Calculated properties

Sr(PF6)2 (P-4m2) / r2SCAN+rVV10 / magnetic moment per atom 0.00 μB/atom